compound & space group & system & method & remark & substitution energy [eV] \\
\hline
V₃CrO₈ & Cmmm, no. 65 & Sc dopant on a vanadium site (site 2 of 2), 1 in every 6 substituted & DFT (PBEsol) & - & -2.15 \\
SrGaGeH & P3m1, no. 156 & La dopant on a Sr site, 1 in every 9 substituted & PBEsol+D3 & doubtful: it includes the strain energy of another functional's geometry & 0.16 \\